Computed values

When lisitsynite (KBSi2O6) (-3% uniaxial strain along [001]) is calculated with GGA-PBEsol, the E_strained − E_unstrained is 4.684 meV atom⁻¹ and the applied uniaxial stress (σ > 0 for tension) is -4.031 GPa.
When CuZnAlP2 (Pmmm) is calculated with GGA-PBE, the DOS at EF is 0.400 states/eV per atom.
When LaMn4Al8 (I4/mmm) is calculated with GGA-PBEsol, the average DOS within approximately ±0.4 eV of the Fermi level is 0.714 states/eV per atom, the spin polarization near EF is -16.02 % and the largest single-site spin moment (m_max) is 2.169 μB.
When BaNiGeO4 (P2_12_12_1) is calculated with PBE+U, the largest single-site spin moment (m_max) is 1.770 μB.
When BaMnO2S (P4/mmm) is calculated with CHGNet 0.3.0 (machine-learned potential) (remark: without LO-TO splitting), the ω_max(Γ) is 333 cm-1.
We ran GGA-PBE on Zn4S3Se (P3m1) and found that its conduction-band effective mass is 0.16 m_e.
When BeCe2As2Te (P-6m2) is calculated with r²SCAN, the magnetization M is 0.33 Bohr magnetons per atom.
When LuScSi2O7 (C2) is calculated with GGA-PBE, the conduction-band effective mass is 2.28 m_e.